GaPS2Se2 [C2] by r2SCAN+D3(BJ) => static dielectric constant 8.7